pristine RuAl(110), surface Al atom (bonded to 6 Ru and 3 Al, and to S of the adsorbate; 0.1 Å above the adsorbate-free surface's top heavy atom) beside intact adsorbed SOCl2, adsorbed at an areal density of 1.00/nm² by r2SCAN+rVV10 (remark: partly dissociated, with a bond stretched by over 18%; at best metastable, as a reacted form is lower) => shortest Al–Ru bond 2.56 angstrom, longest Al–Ru bond 2.66 angstrom, minimum bond distance r<sub>min</sub>(Al–Al) 2.95 angstrom, length of the longest aluminum–aluminum bond 3.00 angstrom, d(Al–S_ads) 2.57 angstrom